Simulation summary

Ca,Nb-codoped polar orthorhombic Hf0.5Zr0.5O2 (Pca2₁) with 6.25% Ca and 12.5% Nb on the cation sites, fully relaxed, single Hf13Zr13Nb4Ca2O64 SQS / r²SCAN+rVV10 / average AIM (Bader) charge of Nb 2.87 e / average AIM (Bader) charge of Hf 2.73 e / average AIM (Bader) charge of Zr 2.69 e / average AIM (Bader) charge of Ca 1.58 e / average AIM (Bader) charge of O -1.33 e
antipolar Pbca polymorph of HfO2 containing 3.12% niobium in its cation sublattice and 1.56% nitrogen in its anion sublattice, fully relaxed, single Hf31NbO63N SQS / r²SCAN+rVV10 / average AIM (Bader) charge of Nb 2.70 e / average AIM (Bader) charge of Hf 2.73 e / average AIM (Bader) charge of O -1.36 e / average AIM (Bader) charge of N -1.48 e
NbN (space group P-6m2) / DFT-r2SCAN / mean net atomic charge of Nb from Bader (QTAIM) analysis 1.58 e / mean net atomic charge of N from Bader (QTAIM) analysis -1.58 e